DFT results

Compound & Symmetry & System & Functional & Remark & ΔE$_{sub}$ [eV] \\
\hline
infinite-layer SrCuO2 & P4/mmm & Gd substituting for Sr, 1 in 8 & PET-OMat-S (machine-learned potential) & - & -2.3 \\
TaOCl$_2$Br & C2/m, no. 12 & Se-for-Cl substitution (2-fold site), 1 in 12 & optB88-vdW & doubtful: it includes the strain energy of another functional's geometry & 2.6 \\
Ti$_3$InAl$_2$ & P4/mmm, no. 123 & vanadium-for-Ti substitution (next to 8 Al and 4 Ti), 1 in 12 & TM & doubtful: it includes the strain energy of another functional's geometry & 0.5 \\
Pb$_3$SnSe$_3$Te & Amm2, no. 38 & Na-for-Pb substitution (next to 4 Se and 2 Te), 1 in 12 & HSE & doubtful: it includes the strain energy of another functional's geometry & -0.6 \\
GeS$_2$ & I$\bar{4}$2d, no. 122 & Cd-for-Ge substitution, 1 in 10 & optB86b-vdW & doubtful: it includes the strain energy of another functional's geometry & 2.1 \\
La3ScZn4 & P4/mmm & Ti substituting for Sc, 1 in 4 & r²SCAN & - & 0.6 \\
SnGeSi$_4$ & P3m1, no. 156 & As-for-Sn substitution (next to 1 Ge and 3 Si), 1 in 6 & GGA-PBEsol & doubtful: the cell isn't fully relaxed & 0.0 \\
RhPt$_3$Al$_4$ & R3, no. 146 & Ir-for-Pt substitution, 1 in 12 & optB88-vdW & doubtful: it includes the strain energy of another functional's geometry & 0.5 \\
zinc-blende GaSb & F-43m & W substituting for Ga, 1 in 16 & r²SCAN & doubtful: a missing or small moment may come from starting with too little spin, or none & 4.0 \\
Hf$_6$In$_5$Sb & Cmmm, no. 65 & Tl-for-In substitution (site 2 of 3), 1 in 15 & r²SCAN & - & 0.6 \\
Ca$_5$Ge$_3$ & I4/mcm, no. 140 & Al-for-Ge substitution (9-fold site), 1 in 12 & MACE-MPA-0 (machine-learned potential) & - & 1.2 \\
Cs$_4$HClBr$_2$ & P2/m, no. 10 & S-for-Cl substitution, 1 in 4 & WC & doubtful: it includes the strain energy of another functional's geometry & 3.4 \\
W$_2$IrCo & P4/mmm, no. 123 & Fe-for-Co substitution, 1 in 8 & r²SCAN & - & 0.6 \\
Ti$_4$Mo$_2$Si$_5$ & C2/c, no. 15 & As-for-Si substitution (next to 4 Mo, 2 Si and 4 Ti), 1 in 20 & r²SCAN+SOC & doubtful: it includes the strain energy of another functional's geometry & 0.6 \\
TiSi$_4$TaC$_6$ & P3m1, no. 156 & Ga-for-Si substitution (site 1 of 4), 1 in 16 & GGA-PBEsol & - & 1.4 \\
Ba$_2$Au & I4$_1$/amd, no. 141 & Pt-for-Au substitution, 1 in 8 & r²SCAN & - & -0.5 \\
LiCaSb & Pnma, no. 62 & Mg-for-Li substitution, 1 in 8 & vdW-DF & doubtful: it includes the strain energy of another functional's geometry & 1.3 \\
TiNi$_2$ZnAl$_4$ & I4/mmm, no. 139 & Nb-for-Ti substitution, 1 in 4 & r²SCAN+SOC & doubtful: it includes the strain energy of another functional's geometry & -0.1 \\
B2 RuAl & - & Lu-for-Ru substitution, 1 in 16 & r²SCAN+SOC & - & 1.0 \\
α-Ta$_2$C & - & Cr-for-Ta substitution, 1 in 18 & HSE & doubtful: it includes the strain energy of another functional's geometry & 3.1 \\
TaNb2MoC2 & P3m1 & Sn substituting for Ta, 1 in 4 & HSE & - & 3.4 \\
W$_4$MoC$_5$ & P$\bar{6}$m2, no. 187 & Ta-for-W substitution (site 1 of 2), 1 in 16 & HSE & - & -0.1 \\
Pt$_2$Ga$_2$Al & P$\bar{3}$m1, no. 164 & Sn-for-Ga substitution, 1 in 18 & r²SCAN+SOC & doubtful: it includes the strain energy of another functional's geometry & 0.7 \\
Cs$_2$ZrO$_3$ & Cmcm, no. 63 & Sc-for-Zr substitution, 1 in 6 & HSE & - & 3.0 \\
GaAl$_3$As$_4$ & I$\bar{4}$2m, no. 121 & Cd-for-Al substitution (site 1 of 2), 1 in 12 & LAK & doubtful: it includes the strain energy of another functional's geometry & 1.7 \\
Cs2Sb2Al2O7 & P-3m1 & K substituting for Cs, 1 in 6 & r²SCAN+rVV10 & - & 0.2 \\
anticotunnite Mg$_2$Si & - & Ag-for-Mg substitution (12-fold site), 1 in 16 & r²SCAN+SOC & doubtful: it includes the strain energy of another functional's geometry & 0.3 \\
CdZn$_7$S$_7$Se & P3m1, no. 156 & Sb-for-Se substitution, 1 in 4 & r²SCAN & - & 2.4 \\
Pt$_4$S$_4$Se$_3$Te & P3m1, no. 156 & Ga-for-Pt substitution (next to 6 Se), 1 in 12 & rVV10 & - & -0.3 \\
BaSrMgIn & F$\bar{4}$3m, no. 216 & Zn-for-Mg substitution, 1 in 8 & GGA-PBEsol & - & -0.1 \\
InGa$_5$N$_3$As$_3$ & P3m1, no. 156 & Si-for-N substitution (site 1 of 3), 1 in 12 & MACE-MPA-0 (machine-learned potential) & - & 1.0 \\
SiSe$_2$ & P2$_1$/c, no. 14 & Be-for-Si substitution (site 2 of 2), 1 in 8 & r²SCAN+rVV10 & - & 1.0 \\